Formula & Symmetry & Theory & Result \\
\hline
Y2Be2GeO7 & P-421m & r2SCAN meta-GGA & mean Y on-site force constant 214 N/m; mean Be on-site force constant 280 N/m; mean Ge on-site force constant 641 N/m; mean O on-site force constant 265 N/m \\
CrVO4-type TlPO$_4$ & - & r2SCAN meta-GGA & electron polaron coupling constant α 2.52; polaron binding energy for electrons 98 meV; electron polaron mass 0.55 m_e; hole polaron coupling constant (Froehlich alpha) 5.35; hole-polaron binding energy E$_b$ 220 meV; mean longitudinal optical phonon energy 38 meV \\